DFT results

We ran SevenNet-0 (machine-learned potential) on Al₂BInPSb₃ [Amm2] and found that its highest zone-center phonon frequency of the computed cell is 600.9 cm-1 and its ΔE_mix vs. Pmm2 InBAl₂Sb₄ and Pmm2 InBAl₂P₄ is 27.80 meV/atom.
When a sheet of ZrSnS4 [P2/m] (4 layers) is calculated with LDA, the WF is 6.6 eV.